Computed values

crystal & case & theory & remark & perpendicular separation of neighbouring atomic planes across the gap between layers 1 and 2 from the bottom [Å] & perpendicular separation of neighbouring atomic planes across the gap between layers 2 and 3 from the bottom [Å] & perpendicular separation of neighbouring atomic planes across the gap between layers 3 and 4 from the bottom [Å] & perpendicular separation of neighbouring atomic planes across the gap between layers 4 and 5 from the bottom [Å] \\
\hline
5-layer stack of WS2 in AbA BcB CaC BcB AbA stacking & bottom-up stacking notation, uppercase anions & r²SCAN+rVV10 & - & 3.131 & 3.121 & 3.121 & 3.131 \\
a 5-layer stack of MoS2 in AbA BcB CbC BcB CbC stacking & sites lettered from the bottom, anions in capitals & optB86b-vdW & not checked against measurements & 3.047 & 3.057 & 3.058 & 3.058 \\